compound & symmetry & system & method & remark & result \\
\hline
CdO$_{2}$Sr & No. 59 & - & HSE & - & calculated electronic band gap 2.90 eV \\
MoZn$_{2}$ & No. 194 & - & isotropic Eliashberg theory in r²SCAN & - & r2SCAN-based critical temperature within the isotropic Migdal–Eliashberg formalism 1.9 K \\
Cs$_{8}$Mg$_{3}$Te$_{16}$Zn$_{9}$ & No. 3 & - & r²SCAN & - & mean atomic volume 35.9 Å³/atom \\
CdGeRb$_{2}$Te$_{4}$ & No. 70 & - & r²SCAN+rVV10 & - & mean atomic volume 38.1 Å³/atom \\
Ag$_{3}$Au$_{2}$K (10$\bar{1}$0) & No. 191 & - & r²SCAN & - & work function φ 2.70 eV \\
ordered PtTe$_{0.25}$Se$_{0.75}$ & No. 156 & - & vdW-DF3-opt2 & - & mass per unit volume 11.31 g/cm³; DOS(E$_{F}$) 0.539 per eV per atom \\
hexagonal Co4MnY & No. 187 & - & phonons alone in PBEsol, with the spins held in order, at 300 K & - & ρ$_{ph}$(300 K) 40.55 micro-ohm cm; phonon-limited electron mean free path at 300 K 6.5 nm \\
Ag2BeSiO4 & Pc & - & r²SCAN & - & bulk modulus K 137 GPa \\
BaLaMoO$_{6}$V & No. 216 & - & r²SCAN & - & mean atomic volume 12.6 Å³/atom \\
wurtzite ZnS & P63mc & wavelength: 355, thickness: 2000, diameter: 50, bias: 3, gap: HSE06, bands: semilocal, hole mobility: 280 & a device simulation on DFT inputs & with an input set by hand & hole drift mobility in the photodiode 280.0 cm2/V·s \\
BIrO$_{3}$ & No. 167 & - & DD-RSH-CAM with spin-orbit coupling & - & calculated DD-RSH-CAM minimum direct gap minus fundamental gap 0.00 eV \\
NiO$_{2}$ (111) & No. 227 & no spin & r²SCAN & - & surface energy γ 2.07 J/m^2 \\
CoNi$_{4}$Si$_{8}$Zn$_{2}$ & No. 166 & - & GGA-PBEsol & - & mean atomic volume 13.1 Å³/atom \\
NbSe2I2 & C2/m & - & HSE & - & calculated E$_{g}$^dir 1.91 eV \\
Ca$_{2}$LaO$_{6}$Ta & No. 4 & temperature: 300 & HSE & - & highest principal lattice thermal conductivity at 300 K from the Peierls–Boltzmann equation with the HSE06 hybrid functional 2.01 W/mK; average isotopically pure lattice thermal conductivity at 300 K (BTE, HSE06) 1.91 W/mK; 4-phonon scattering normalised by total scattering for heat-transporting modes at 300 K (phonon Boltzmann equation, HSE06 hybrid DFT) 18.0 %; thermal-conductivity-weighted median phonon mean free path at 300 K from HSE06 BTE calculations 25.0 nm; lattice contribution to the a-axis thermal conductivity at 300 K (HSE06 + BTE) 2.01 W/mK; BTE-calculated LTC along the b axis at 300 K using HSE06 1.91 W/mK \\
ScTc2 & I4/mmm & - & r²SCAN & - & mass per unit volume 8.32 g/cm³; energy relative to competing phases 84 meV atom⁻¹; atomization energy per atom 5.75 eV/atom; DOS(E$_{F}$) 0.49 per eV per atom \\